Calculated properties

Task: estimate the r2SCAN+rVV10 with HSE06 band edges result for the zinc-blende BN (111)A/orthorhombic Ca3VN3 (010) heterojunction, coincidence cell 4.
Answer: valence band offset E_v(BN) − E_v(Ca3VN3) -2.61 eV and conduction band offset E_c(BN) − E_c(Ca3VN3) 1.28 eV

Q: What does r2SCAN+rVV10 with HSE06 band edges give for P2/c ScTaO4(110) on Pa-3 MgSe2(110)?
A: The valence band offset E_v(ScTaO4) − E_v(MgSe2) is -2.45 eV and the conduction band offset E_c(ScTaO4) − E_c(MgSe2) is 0.678 eV.

Q: What does r2SCAN+rVV10 with HSE06 band edges give for the trigonal Nd2O2S (0001)/hexagonal WSe2 (0001) heterojunction (remark: 4f levels left out)?
A: The valence band offset E_v(Nd2O2S) − E_v(WSe2) is -0.803 eV and the conduction band offset E_c(Nd2O2S) − E_c(WSe2) is 1.67 eV.

Task: estimate the r2SCAN+rVV10 with HSE06 band edges result for the hexagonal KSnAs (10-10)/orthorhombic LaYO3 (001) heterojunction.
Answer: valence band offset E_v(KSnAs) − E_v(LaYO3) 3.20 eV and conduction band offset E_c(KSnAs) − E_c(LaYO3) -2.29 eV

Task: estimate the r2SCAN+rVV10 with HSE06 band edges result for the tetragonal Bi2OS2 (001)/cubic SnTe (100) heterojunction.
Answer: valence band offset E_v(Bi2OS2) − E_v(SnTe) -1.53 eV and conduction band offset E_c(Bi2OS2) − E_c(SnTe) -0.848 eV

Q: What does r2SCAN+rVV10 with HSE06 band edges give for the orthorhombic Nd2S3 (101)/cubic GaAs (110) heterojunction (remark: 4f levels left out)?
A: The valence band offset E_v(Nd2S3) − E_v(GaAs) is -0.643 eV and the conduction band offset E_c(Nd2S3) − E_c(GaAs) is -0.519 eV.

Q: What does r2SCAN+rVV10 with HSE06 band edges give for the orthorhombic K2PtS2 (011)/cubic ZnS (110) heterojunction?
A: The valence band offset E_v(K2PtS2) − E_v(ZnS) is 1.36 eV and the conduction band offset E_c(K2PtS2) − E_c(ZnS) is 0.362 eV.

Task: estimate the r2SCAN+rVV10 with HSE06 band edges result for the cubic GaAs (110)/mullite-type Bi2Al4O9 (010) heterojunction.
Answer: valence band offset E_v(GaAs) − E_v(Bi2Al4O9) 2.59 eV and conduction band offset E_c(GaAs) − E_c(Bi2Al4O9) 0.0360 eV